the Σ75 (7-51)[11-2] symmetric tilt grain boundary in fcc Ir was studied in r2SCAN meta-GGA (remark: not checked against measurements), where its work of separation into two free surfaces equals 4.67 J/m².
the Σ13 (001) twist grain boundary in fcc Rh was studied in RPBE (remark: not checked against measurements), where its work of separation into two free surfaces equals 3.21 J/m².